Relaxed structures from a DFT study of these cases, among others:
- a bilayer of GaSe-type GaInS2 (S-Ga-In-S from the bottom) on ZrS2 in AbC AccA stacking; sites lettered from the bottom, anions in capitals, strained to a common lattice
- a bilayer of GaSe-type GaInS2 (S-Ga-In-S from the bottom) on ZrS2 in AbC BaaB stacking; sites lettered from the bottom, anions in capitals, strained to a common lattice
- a bilayer of GaSe-type GaInS2 (S-Ga-In-S from the bottom) on ZrS2 midway between AbC AccA and AbC BaaB stacking; sites lettered from the bottom, anions in capitals, strained to a common lattice
- a bilayer of GaSe-type GaInS2 (S-Ga-In-S from the bottom) on ZrS2 in AbC CbbC stacking; sites lettered from the bottom, anions in capitals, strained to a common lattice
- a bilayer of GaSe-type GaInS2 (S-Ga-In-S from the bottom) on ZrS2 sliding from AbC AccA to AbC BaaB stacking; sites lettered from the bottom, anions in capitals, strained to a common lattice
- a bilayer of GaSe-type GaInS2 (S-Ga-In-S from the bottom) on ZrS2 with its upper layer shifted 1/6 of the cell's long diagonal from AbC CbbC stacking; sites lettered from the bottom, anions in capitals, strained to a common lattice
- a bilayer of GaSe-type GaInS2 (S-Ga-In-S from the bottom) on ZrS2 with its upper layer shifted 5/12 of the cell's long diagonal from AbC CbbC stacking; sites lettered from the bottom, anions in capitals, strained to a common lattice
- a bilayer of GaSe-type GaInS2 (S-Ga-In-S from the bottom) on ZrS2 with its upper layer shifted 7/12 of the cell's long diagonal from AbC CbbC stacking; sites lettered from the bottom, anions in capitals, strained to a common lattice

They can include metastable forms, forms that only their symmetry keeps from distorting, and reference structures, such as a clean host or a free molecule. Many lattices were held, and may come from another functional.

A free-standing sheet (1 Ga, 1 In, 4 S and 1 Zr atoms), relaxed in r2SCAN+rVV10:
7
Lattice="3.1984 -1.8466 0 3.1984 1.8466 0 0 0 25" pbc="T T F"
S 0 0 6.758
Zr 2.132 0 8.192
S 4.264 0 9.626
S 4.264 0 13.304
Ga 2.132 0 14.333
In 2.132 0 16.952
S 4.264 0 18.226

A free-standing sheet (1 Ga, 1 In, 4 S and 1 Zr atoms), relaxed in r2SCAN+rVV10 with the layers' lateral shift held:
7
Lattice="3.1984 -1.8466 0 3.1984 1.8466 0 0 0 25" pbc="T T F"
S 0.001 0 6.895
Zr 2.135 0 8.329
S 4.261 0 9.764
S 5.349 0 13.181
Ga 3.213 0 14.21
In 3.181 0 16.828
S 5.314 0 18.102

A free-standing sheet (1 Ga, 1 In, 4 S and 1 Zr atoms), relaxed in r2SCAN+rVV10:
7
Lattice="3.1984 -1.8466 0 3.1984 1.8466 0 0 0 25" pbc="T T F"
S 0 0 7.045
Zr 2.132 0 8.479
S 4.264 0 9.915
S 0 0 13
Ga 4.264 0 14.029
In 4.264 0 16.647
S 0 0 17.921

A free-standing sheet (1 Ga, 1 In, 4 S and 1 Zr atoms), relaxed in r2SCAN+rVV10 with the layers' lateral shift held:
7
Lattice="3.1984 -1.8466 0 3.1984 1.8466 0 0 0 25" pbc="T T F"
S -0.001 0 7.022
Zr 2.131 0 8.456
S 4.266 0 9.892
S 0.524 0 13.036
Ga 4.789 0 14.064
In 4.807 0 16.682
S 0.542 0 17.956

A free-standing sheet (1 Ga, 1 In, 4 S and 1 Zr atoms), relaxed in r2SCAN+rVV10 with the layers' lateral shift held:
7
Lattice="3.1984 -1.8466 0 3.1984 1.8466 0 0 0 25" pbc="T T F"
S 0 0 6.991
Zr 2.133 0 8.425
S 4.265 0 9.86
S 1.063 0 13.065
Ga 5.326 0 14.094
In 5.335 0 16.712
S 1.07 0 17.986

A free-standing sheet (1 Ga, 1 In, 4 S and 1 Zr atoms), relaxed in r2SCAN+rVV10 with the layers' lateral shift held:
7
Lattice="3.1984 -1.8466 0 3.1984 1.8466 0 0 0 25" pbc="T T F"
S 0 0 7.006
Zr 2.134 0 8.44
S 4.263 0 9.875
S 1.604 0 13.048
Ga 5.866 0 14.076
In 5.86 0 16.695
S 1.595 0 17.968

A free-standing sheet (1 Ga, 1 In, 4 S and 1 Zr atoms), relaxed in r2SCAN+rVV10:
7
Lattice="3.1984 -1.8466 0 3.1984 1.8466 0 0 0 25" pbc="T T F"
S 0 0 7.023
Zr 2.132 0 8.457
S 4.264 0 9.892
S 2.132 0 13.017
Ga 0 0 14.045
In 0 0 16.664
S 2.132 0 17.938

A free-standing sheet (1 Ga, 1 In, 4 S and 1 Zr atoms), relaxed in r2SCAN+rVV10 with the layers' lateral shift held:
7
Lattice="3.1984 -1.8466 0 3.1984 1.8466 0 0 0 25" pbc="T T F"
S -0.001 0 6.886
Zr 2.13 0 8.321
S 4.268 0 9.755
S 3.184 0 13.188
Ga 1.055 0 14.216
In 1.079 0 16.835
S 3.211 0 18.109

A free-standing sheet (1 Ga, 1 In, 4 S and 1 Zr atoms), relaxed in rev-vdW-DF2:
7
Lattice="3.2003 -1.8477 0 3.2003 1.8477 0 0 0 26" pbc="T T F"
S 0 0 7.275
Zr 2.134 0 8.715
S 4.267 0 10.154
S 4.267 0 13.732
Ga 2.134 0 14.79
In 2.134 0 17.422
S 4.267 0 18.723

A free-standing sheet (1 Ga, 1 In, 4 S and 1 Zr atoms), relaxed in rev-vdW-DF2 with the layers' lateral shift held:
7
Lattice="3.2003 -1.8477 0 3.2003 1.8477 0 0 0 26" pbc="T T F"
S 0 0 7.398
Zr 2.136 0 8.837
S 4.264 0 10.278
S 5.351 0 13.619
Ga 3.214 0 14.677
In 3.185 0 17.309
S 5.319 0 18.61

A free-standing sheet (1 Ga, 1 In, 4 S and 1 Zr atoms), relaxed in rev-vdW-DF2:
7
Lattice="3.2003 -1.8477 0 3.2003 1.8477 0 0 0 26" pbc="T T F"
S 0 0 7.546
Zr 2.134 0 8.985
S 4.267 0 10.427
S 0 0 13.44
Ga 4.267 0 14.497
In 4.267 0 17.13
S 0 0 18.431

A free-standing sheet (1 Ga, 1 In, 4 S and 1 Zr atoms), relaxed in rev-vdW-DF2 with the layers' lateral shift held:
7
Lattice="3.2003 -1.8477 0 3.2003 1.8477 0 0 0 26" pbc="T T F"
S 6.4 0 7.519
Zr 2.133 0 8.958
S 4.268 0 10.4
S 0.524 0 13.478
Ga 4.792 0 14.536
In 4.809 0 17.168
S 0.542 0 18.469

A free-standing sheet (1 Ga, 1 In, 4 S and 1 Zr atoms), relaxed in rev-vdW-DF2 with the layers' lateral shift held:
7
Lattice="3.2003 -1.8477 0 3.2003 1.8477 0 0 0 26" pbc="T T F"
S 0 0 7.492
Zr 2.134 0 8.931
S 4.267 0 10.372
S 1.063 0 13.504
Ga 5.329 0 14.562
In 5.338 0 17.194
S 1.071 0 18.496

A free-standing sheet (1 Ga, 1 In, 4 S and 1 Zr atoms), relaxed in rev-vdW-DF2 with the layers' lateral shift held:
7
Lattice="3.2003 -1.8477 0 3.2003 1.8477 0 0 0 26" pbc="T T F"
S 0 0 7.502
Zr 2.135 0 8.941
S 4.265 0 10.382
S 1.605 0 13.491
Ga 5.869 0 14.549
In 5.863 0 17.181
S 1.596 0 18.482

A free-standing sheet (1 Ga, 1 In, 4 S and 1 Zr atoms), relaxed in rev-vdW-DF2:
7
Lattice="3.2003 -1.8477 0 3.2003 1.8477 0 0 0 26" pbc="T T F"
S 0 0 7.521
Zr 2.134 0 8.959
S 4.267 0 10.401
S 2.134 0 13.459
Ga 0 0 14.516
In 0 0 17.149
S 2.134 0 18.45

A free-standing sheet (1 Ga, 1 In, 4 S and 1 Zr atoms), relaxed in rev-vdW-DF2 with the layers' lateral shift held:
7
Lattice="3.2003 -1.8477 0 3.2003 1.8477 0 0 0 26" pbc="T T F"
S 0 0 7.391
Zr 2.131 0 8.83
S 4.27 0 10.27
S 3.186 0 13.624
Ga 1.057 0 14.682
In 1.079 0 17.314
S 3.212 0 18.616

A free-standing sheet (1 Ga, 1 In, 4 S and 1 Zr atoms), relaxed in optB86b-vdW:
7
Lattice="3.194 -1.8441 0 3.194 1.8441 0 0 0 26" pbc="T T F"
S 0 0 7.272
Zr 2.129 0 8.715
S 4.259 0 10.158
S 4.259 0 13.734
Ga 2.129 0 14.794
In 2.129 0 17.421
S 4.259 0 18.726

A free-standing sheet (1 Ga, 1 In, 4 S and 1 Zr atoms), relaxed in optB86b-vdW with the layers' lateral shift held:
7
Lattice="3.194 -1.8441 0 3.194 1.8441 0 0 0 26" pbc="T T F"
S 0 0 7.396
Zr 2.132 0 8.839
S 4.255 0 10.282
S 5.342 0 13.621
Ga 3.209 0 14.681
In 3.177 0 17.308
S 5.307 0 18.613

A free-standing sheet (1 Ga, 1 In, 4 S and 1 Zr atoms), relaxed in optB86b-vdW:
7
Lattice="3.194 -1.8441 0 3.194 1.8441 0 0 0 26" pbc="T T F"
S 0 0 7.542
Zr 2.129 0 8.984
S 4.259 0 10.429
S 0 0 13.444
Ga 4.259 0 14.503
In 4.259 0 17.13
S 0 0 18.435

A free-standing sheet (1 Ga, 1 In, 4 S and 1 Zr atoms), relaxed in optB86b-vdW with the layers' lateral shift held:
7
Lattice="3.194 -1.8441 0 3.194 1.8441 0 0 0 26" pbc="T T F"
S 6.387 0 7.516
Zr 2.129 0 8.958
S 4.26 0 10.404
S 0.522 0 13.481
Ga 4.781 0 14.54
In 4.801 0 17.168
S 0.542 0 18.473

A free-standing sheet (1 Ga, 1 In, 4 S and 1 Zr atoms), relaxed in optB86b-vdW with the layers' lateral shift held:
7
Lattice="3.194 -1.8441 0 3.194 1.8441 0 0 0 26" pbc="T T F"
S 0 0 7.488
Zr 2.13 0 8.931
S 4.259 0 10.375
S 1.061 0 13.508
Ga 5.319 0 14.567
In 5.327 0 17.195
S 1.069 0 18.499

A free-standing sheet (1 Ga, 1 In, 4 S and 1 Zr atoms), relaxed in optB86b-vdW with the layers' lateral shift held:
7
Lattice="3.194 -1.8441 0 3.194 1.8441 0 0 0 26" pbc="T T F"
S 0 0 7.499
Zr 2.131 0 8.941
S 4.257 0 10.385
S 1.602 0 13.495
Ga 5.858 0 14.554
In 5.852 0 17.181
S 1.593 0 18.486

A free-standing sheet (1 Ga, 1 In, 4 S and 1 Zr atoms), relaxed in optB86b-vdW:
7
Lattice="3.194 -1.8441 0 3.194 1.8441 0 0 0 26" pbc="T T F"
S 0 0 7.514
Zr 2.129 0 8.956
S 4.259 0 10.401
S 2.129 0 13.465
Ga 0 0 14.524
In 0 0 17.151
S 2.129 0 18.456

A free-standing sheet (1 Ga, 1 In, 4 S and 1 Zr atoms), relaxed in optB86b-vdW with the layers' lateral shift held:
7
Lattice="3.194 -1.8441 0 3.194 1.8441 0 0 0 26" pbc="T T F"
S 0 0 7.389
Zr 2.126 0 8.832
S 4.262 0 10.275
S 3.179 0 13.627
Ga 1.054 0 14.686
In 1.078 0 17.313
S 3.207 0 18.618

A free-standing sheet (1 Ga, 1 In, 4 S and 1 Zr atoms), relaxed in LDA:
7
Lattice="3.147 -1.8169 0 3.147 1.8169 0 0 0 25" pbc="T T F"
S 0 0 6.876
Zr 2.098 0 8.308
S 4.196 0 9.741
S 4.196 0 13.226
Ga 2.098 0 14.267
In 2.098 0 16.848
S 4.196 0 18.134

A free-standing sheet (1 Ga, 1 In, 4 S and 1 Zr atoms), relaxed in LDA with the layers' lateral shift held:
7
Lattice="3.147 -1.8169 0 3.147 1.8169 0 0 0 25" pbc="T T F"
S 0 0 7.01
Zr 2.1 0 8.442
S 4.194 0 9.876
S 5.259 0 13.106
Ga 3.159 0 14.147
In 3.134 0 16.728
S 5.232 0 18.014

A free-standing sheet (1 Ga, 1 In, 4 S and 1 Zr atoms), relaxed in LDA:
7
Lattice="3.147 -1.8169 0 3.147 1.8169 0 0 0 25" pbc="T T F"
S 0 0 7.172
Zr 2.098 0 8.603
S 4.196 0 10.041
S 0 0 12.918
Ga 4.196 0 13.959
In 4.196 0 16.54
S 0 0 17.826

A free-standing sheet (1 Ga, 1 In, 4 S and 1 Zr atoms), relaxed in LDA with the layers' lateral shift held:
7
Lattice="3.147 -1.8169 0 3.147 1.8169 0 0 0 25" pbc="T T F"
S -0.001 0 7.146
Zr 2.098 0 8.577
S 4.197 0 10.014
S 0.514 0 12.955
Ga 4.711 0 13.996
In 4.73 0 16.577
S 0.534 0 17.864

A free-standing sheet (1 Ga, 1 In, 4 S and 1 Zr atoms), relaxed in LDA with the layers' lateral shift held:
7
Lattice="3.147 -1.8169 0 3.147 1.8169 0 0 0 25" pbc="T T F"
S 0 0 7.109
Zr 2.098 0 8.539
S 4.196 0 9.976
S 1.044 0 12.989
Ga 5.239 0 14.03
In 5.251 0 16.611
S 1.054 0 17.898

A free-standing sheet (1 Ga, 1 In, 4 S and 1 Zr atoms), relaxed in LDA with the layers' lateral shift held:
7
Lattice="3.147 -1.8169 0 3.147 1.8169 0 0 0 25" pbc="T T F"
S 0 0 7.118
Zr 2.099 0 8.548
S 4.195 0 9.984
S 1.576 0 12.977
Ga 5.77 0 14.018
In 5.768 0 16.599
S 1.572 0 17.886

A free-standing sheet (1 Ga, 1 In, 4 S and 1 Zr atoms), relaxed in LDA:
7
Lattice="3.147 -1.8169 0 3.147 1.8169 0 0 0 25" pbc="T T F"
S 0 0 7.135
Zr 2.098 0 8.565
S 4.196 0 10.001
S 2.098 0 12.947
Ga 0 0 13.988
In 0 0 16.569
S 2.098 0 17.855

A free-standing sheet (1 Ga, 1 In, 4 S and 1 Zr atoms), relaxed in LDA with the layers' lateral shift held:
7
Lattice="3.147 -1.8169 0 3.147 1.8169 0 0 0 25" pbc="T T F"
S 0 0 6.996
Zr 2.096 0 8.427
S 4.198 0 9.861
S 3.137 0 13.117
Ga 1.042 0 14.158
In 1.057 0 16.739
S 3.155 0 18.025

A free-standing sheet (1 Ga, 1 In, 4 S and 1 Zr atoms), relaxed in r2SCAN+rVV10 with the layers' lateral shift held:
7
Lattice="3.1984 -1.8466 0 3.1984 1.8466 0 0 0 25" pbc="T T F"
S 3.198 1.845 6.95
Zr 2.132 -0.002 8.385
S 4.265 0.003 9.82
S 1.063 0.445 13.116
Ga 5.327 0.449 14.144
In 5.334 0.476 16.763
S 1.069 0.476 18.037
